First-principles data

When LaAgAu₃ in Imm2, no. 44 is calculated with LDA (remark: doubtful: it includes the strain energy of another functional's geometry), the formation energy referenced to the I4/mmm phases of LaAu₄ and LaAg₄ is -23.30 meV atom⁻¹. We ran GGA-PBEsol on LaAg₂Au₂ in Immm, no. 71 (remark: doubtful: the cell and its end members may not have kept one structure) and found that its formation energy referenced to the I4/mmm phases of LaAu₄ and LaAg₄ is -37.64 meV atom⁻¹.